compound & space group & system & theory & remark & result \\
\hline
Ge5Si11 & Cm & neutral Si vacancy (site 3 of 11), 32-atom cell, Ge-rich & PET-MAD-S 1.6 (machine-learned potential) & doubtful: a label or description may not fit the structure that was computed & defect formation enthalpy ΔH$_{f}$ 3.12 eV \\
RhZn$_{2}$Al$_{6}$ & No. 189 & - & r2SCAN+D3(BJ)-ATM & - & volume 15.1 Å³ per atom \\
Rb$_{2}$VF$_{4}$ & No. 139 & point defect $\mathrm{Cs_{Rb}}$, 1/8 substitution & vdW-DF2 & doubtful: it includes the strain energy of another functional's geometry & substitution energy E$_{sub}$ 0.00 eV \\
cubic double perovskite strontium aluminum tantalate & - & point defect $\mathrm{Gd_{Ta}}$, 1/4 substitution & MACE-MPA-0 (machine-learned potential) & - & substitution energy E$_{sub}$ 4.32 eV \\
In$_{3}$GaAl$_{2}$P$_{6}$ & No. 8 & point defect $\mathrm{Vac_{Al}}$ (q = 0) (site 1 of 2), 36-atom host supercell, chemical potentials taken from the elemental phases & DFT (r2SCAN) & - & defect formation enthalpy ΔH$_{f}$ 4.42 eV \\
CaNb2Ir2 & I4/mmm & neutral Ca-on-Ir antisite, 25-atom cell, from the pure elements & DFT (r2SCAN) & - & defect formation enthalpy ΔH$_{f}$ 5.74 eV \\
Fe$_{2}$CoNiGe$_{8}$ & No. 71 & - & hybrid DFT (HSE06) & - & net spin moment 0.20 μB/atom \\
RuPt & No. 123 & (110) face, 9.5 Å thick & vdW-DF3-opt1 & - & vacuum work function 5.53 eV \\
Ba$_{3}$Se$_{2}$Po & No. 164 & (11$\bar{2}$0) face, 9.5 Å thick & HISS+SOC & - & electron affinity χ 1.89 eV \\
Ti3Nb3C2 & Pmm2 & - & PET-MAD-S 1.6 (machine-learned potential) & - & E$_{form}$ -0.44 eV atom⁻¹ \\
Pt$_{2}$SSe$_{2}$Te & No. 4 & 2D form, N = 4 layers & rev-vdW-DF2 & doubtful & E$_{vac}$ − E$_{VBM}$ 5.69 eV \\
Mn5Si3-type Zr$_{5}$Si$_{3}$ & - & point defect $\mathrm{Cd_{Si}}$, 1/12 substitution & HSE12s & - & N(E) within ~0.4 eV of E$_{F}$ 0.412 states/eV per atom \\
VNICl$_{3}$ & No. 2 & 2D form, number of layers: 1 & DFT (LDA) & - & electron affinity χ 5.63 eV \\
Sc5Ag4Al & P4/mmm & neutral Sc-on-Ag antisite (14-fold site), 40-atom cell & DFT (r2SCAN) & - & avg. 1NN radial relaxation around the defect (+ outward, − inward) 0.034 Å; displacement d$_{max}$ of the most displaced host atom 0.223 Å \\
CaHOF & No. 31 & (100) face, 10.6 Å thick & DFT (PBEsol) & - & calculated minimum direct band gap 4.321 eV \\
silver aluminium oxide (AgAlO$_{2}$) & No. 122 & (110) face, 10.5 Å thick & r2SCAN+D3(BJ) & - & calculated minimum direct band gap 1.523 eV \\
MgZn$_{5}$SSe$_{5}$ & No. 6 & - & SevenNet-l3i5+D3(BJ) (machine-learned potential) & - & volume 22.7 Å³ per atom \\
HgGa$_{4}$Sb$_{4}$Te & No. 160 & - & HSEsol & - & calculated minimum direct band gap 0.387 eV \\
K4HClBr2 & P2/m & neutral Cu interstitial, 32-atom cell, from the pure elements & AM05 & doubtful: it includes the strain energy of another functional's geometry & defect formation enthalpy ΔH$_{f}$ 2.67 eV \\
half-Heusler TiPtGe & No. 216 & point defect $\mathrm{Be_{Pt}}$, 1/8 substitution & r2SCAN+D3(BJ)-ATM & - & M$_{tot}$ per cell 1.99 μB; highest spin magnetic moment among all atomic sites 0.320 μB \\
Mg3Ga & Pmmn & Sn substituting for Ga, 1 in 8 & r2SCAN+D3(BJ)-ATM & - & substitution energy E$_{sub}$ 0.10 eV \\
TlGeSbBr$_{6}$ & No. 149 & - & DFT (r2SCAN) & - & calculated maximum bandgap in the neighbourhood of the Fermi energy 2.291 eV; calculated energy gap between occupied and unoccupied states 2.291 eV \\
CsReCl6 & - & (11-20) film, about 14 Å thick (on the ordered crystal's own axes), with F for the outermost Cl & DFT (r2SCAN) & - & net spin moment 0.25 μB/atom \\
Ba3EuH4Cl4 & I4mm & - & hybrid DFT (HSE06) & - & calculated band gap E$_{g}$ 2.77 eV \\
V3Co & Pm-3n & - & DFT (LDA) & - & N(E) within ~0.4 eV of E$_{F}$ 1.061 states/eV per atom \\
MgLa$_{6}$Sn & No. 123 & - & PET-OMat-S (machine-learned potential) & - & elastic modulus C$_{44}$ 21.23 GPa; ν (Hill average) 0.295; isotropic aggregate V$_{P}$ 2.926 km/s; transverse elastic wave velocity in the polycrystal 1.576 km/s; θ$_{D}$ from elastic constants 163.4 K \\
Ba4AgZn & P4/mmm & Al substituting for Zn, 1 in 4 & DFT (r2SCAN) & - & substitution energy E$_{sub}$ 0.05 eV \\
BaHfAs$_{2}$ & No. 194 & point defect $\mathrm{Vac_{Ba}}$ (q = 0), periodic cell with 32 atoms & DFT (r2SCAN) & - & N(E) within ~0.4 eV of E$_{F}$ 0.246 states/eV per atom \\
In$_{4}$P$_{3}$As & No. 156 & (11$\bar{2}$0) face, 6.3 Å thick & SOGGA & - & electron affinity χ 4.17 eV \\
Hf$_{2}$Ru$_{6}$C & No. 225 & point defect $\mathrm{N_{C}}$, 1/4 substitution & MACE-MPA-0 (machine-learned potential) & - & substitution energy E$_{sub}$ 0.80 eV \\
PbCd$_{4}$SeTe$_{4}$ & No. 69 & - & DFT (PBEsol) & - & N(E) within ~0.4 eV of E$_{F}$ 0.350 states/eV per atom \\
La2PdCu3Al4 & P-4m2 & Si substituting for Al (site 1 of 3), 1 in 16 & DFT (r2SCAN) & - & substitution energy E$_{sub}$ -0.22 eV \\